Bi4Te5S in R-3m, no. 166 by r²SCAN+rVV10 (remark: without LO-TO splitting) → highest-frequency Γ mode without LO–TO splitting 211 cm^-1
GeSb4S4 in P-3m1 by optB86b-vdW → magnetic moment per atom 0.00 μ_B/atom